amorphous-phase TiSi2O6, one CO2 molecule, at one cell's bottleneck, in a ring of 3 Ti, 3 Si and 6 O atoms, centred 2.28 Å from the nearest atom of the undisturbed glass, closest contact O to O 2.58 Å, at the transition state
functional: r2SCAN+rVV10
remark: a learned potential made the glass; for the intact gas, which may also react with the glass
7th highest guest harmonic frequency in the frozen-host approximation: 160 cm⁻¹
8th highest guest harmonic frequency in the frozen-host approximation: 140 cm⁻¹

amorphous-phase Zr2Al2O7, one Kr atom, site of lowest insertion energy in one supercell, nearest atom of the unperturbed glass 1.76 Å from its center, tightest contact Kr–O 2.67 Å, thermal motion neglected
functional: r2SCAN+rVV10
remark: a learned potential made the glass; bonds of the glass change
harmonic wavenumber ν̃ of the highest-frequency guest mode in a rigid glass matrix: 190 cm⁻¹
harmonic wavenumber ν̃ of the 2nd highest guest mode in a rigid glass matrix: 150 cm⁻¹
rigid-host harmonic frequency ω of guest mode 3 (in descending order of frequency): 140 cm⁻¹

amorphous-phase La2Si2O7, one Kr atom, at one cell's bottleneck, in a ring of 5 La, 1 Si and 6 O atoms, centred 1.79 Å from the nearest atom of the undisturbed glass, closest contact Kr to O 2.61 Å, at the transition state
functional: r2SCAN+rVV10
remark: a learned potential made the glass; bonds of the glass change; the energy may include a settling of the glass; a lower path may be missing
harmonic wavenumber ν̃ of the highest-frequency guest mode in a rigid glass matrix: 200 cm⁻¹
harmonic wavenumber ν̃ of the 2nd highest guest mode in a rigid glass matrix: 150 cm⁻¹

amorphous CaMgSi2O6, one Ar atom, at one cell's bottleneck, in a ring of 2 Ca, 3 Si and 5 O atoms, centred 1.09 Å from the nearest atom of the undisturbed glass, closest contact Ar to O 2.67 Å, at the transition state
functional: r2SCAN+rVV10
remark: a learned potential made the glass; bonds of the glass change; a lower path may be missing
harmonic wavenumber ν̃ of the highest-frequency guest mode in a rigid glass matrix: 240 cm⁻¹
harmonic wavenumber ν̃ of the 2nd highest guest mode in a rigid glass matrix: 210 cm⁻¹